Computed values

manganese hafnium antimonide MnHfSb2 [P-3m1, trigonal]
functional: PET-OMat-S (machine-learned potential)
energy of formation: -0.25 eV/atom